First-principles data

compound	symmetry	method	remark	energy of mixing from Cd2HgO3 and Zn2HgO3 in the R-3m structure [meV/atom]
Hg₂Cd₃ZnO₆	Cm, monoclinic	LDA	doubtful: it includes the strain energy of another functional's geometry	19.56